DFT results

crystal & space group & case & theory & remark & surface energy [J/m²] \\
\hline
LiRuGa2 & Fm-3m & (110) surface, 6.4 Å film & DFT (r2SCAN) & doubtful: it includes the strain energy of another functional's geometry & 1.16 \\